First-principles data

Formula  Method  Remark  Migration barrier of the Ge interstitial or interstitialcy (along [001]) [eV]  Migration barrier of the Ge interstitial or interstitialcy (along [1-30]) [eV]
Ge diffusion along the Σ5 (310)[001] symmetric tilt grain boundary in bcc Mo  RPBE  the same calculation in r2SCAN missed its lab check  1.13  1.13